Calculated properties

We ran PBEsol on a VTiC(110) slab (I4_1md, #109) (8.5 Å thick) and found that its calculated electronic band gap is 0.00 eV.

When the (110) face of LiMgN (lithium magnesium nitride) (F-43m, #216) (3.5 Å thick) is calculated with HSE06, the specific surface energy is 1.22 J/m².

When a neutral Ag vacancy in Au2Ag (I4/mmm) (27-atom cell) is calculated with PBEsol, the DOS near E_F (about ±0.4 eV) is 0.249 states/eV per atom.

When a Cr dopant on a Mo site (Cr_Mo) in Co4Ir2MoTa (Amm2, #38) (1/4 substitution) is calculated with PBEsol, the substitutional energy is 0.63 eV.